First-principles data

Compound  Symmetry  Case  Method  Remark  Result
Nb3S4  P6_3/m, No. 176  Fe atom occupying a Nb lattice site, 16.7% Fe-doped  DFT (r2SCAN)  -  density of states within about 0.4 eV of the Fermi level 0.350 states/eV per atom; spin polarisation near the Fermi level -2.34 %; net spin moment of the cell 2.608 μB; largest spin moment on one atom 3.072 μB
barium cuprate  P3_121, No. 152  neutral missing O atom, 36-atom supercell  DFT (r2SCAN)  -  density of states within about 0.4 eV of the Fermi level 0.512 states/eV per atom
MnFePt2Ni4  Pmm2, No. 25  neutral Pt on the Ni site (site 1 of 4), 32-atom supercell  r2SCAN+rVV10  -  density of states within about 0.4 eV of the Fermi level 0.493 states/eV per atom; spin polarisation near the Fermi level -33.60 %; net spin moment of the cell 42.43 μB; largest spin moment on one atom 3.911 μB
Ni3In7  Im-3m  neutral In interstitial, 40-atom cell  r2SCAN+rVV10  -  density of states within about 0.4 eV of the Fermi level 0.247 states/eV per atom
La2H5  I41/amd  -  DFT (PBEsol)  -  density of states within about 0.4 eV of the Fermi level 0.191 states/eV per atom
NbNi9Si2  P4/mmm, No. 123  Ge atom occupying a Si lattice site, 1/8 substitution  r2SCAN+SOC  -  density of states within about 0.4 eV of the Fermi level 0.504 states/eV per atom
Nb2Sn4S6Se5Cl  P3m1, No. 156  far configuration  DFT (LDA)  doubtful: the average over energy may be far from the value at the Fermi level itself, and can even change the other way  density of states within about 0.4 eV of the Fermi level 0.198 states/eV per atom
PdNi5Te4Se4  Imm2, No. 44  -  mBEEF  -  density of states within about 0.4 eV of the Fermi level 0.574 states/eV per atom
Co6NiCu3  P3m1  Pd substituting for Cu (site 1 of 3), 16.7% Pd  DFT (PBEsol)  -  density of states within about 0.4 eV of the Fermi level 0.962 states/eV per atom; spin polarisation near the Fermi level -56.29 %; net spin moment of the cell 20.59 μB; largest spin moment on one atom 1.732 μB
MgLa2Cu2  P4/mbm, No. 127  -  DFT (r2SCAN)  -  density of states within about 0.4 eV of the Fermi level 0.816 states/eV per atom
Ti4CoZn3  P4/mmm, No. 123  neutral missing Ti atom (next to 4 Co, 6 Ti and 4 Zn), 32-atom supercell  DFT (PBEsol)  -  density of states within about 0.4 eV of the Fermi level 0.941 states/eV per atom
Ca2RhPt3Sn4  P-4m2, No. 115  neutral Rh on the Pt site (4-fold site), 30-atom supercell  DFT (PBEsol)  -  density of states within about 0.4 eV of the Fermi level 0.431 states/eV per atom
ordered V7W0.5Mo0.5  Cmmm, No. 65  -  optB88-vdW  -  density of states within about 0.4 eV of the Fermi level 1.460 states/eV per atom
NiCuAl3  R3m, No. 160  -  r2SCAN+rVV10  -  density of states within about 0.4 eV of the Fermi level 0.350 states/eV per atom
La2Ir4Sn3Sb  P-4m2, No. 115  neutral interstitial O, 30-atom supercell  hybrid DFT (HSE06)  -  density of states within about 0.4 eV of the Fermi level 0.309 states/eV per atom
CaCuIn  P31m, No. 157  neutral missing Cu atom (next to 3 Ca and 6 In), 27-atom supercell  hybrid DFT (HSE06)  -  density of states within about 0.4 eV of the Fermi level 0.448 states/eV per atom